DFT results

Calculations on gaseous ReO2Cl3 (name: trichlorodioxorhenium) with ωB97X-D3(BJ) yield a widest angle at rhenium between Re–Cl and Re–O bonds of 125 deg and an O–Re–O valence angle of 110 deg.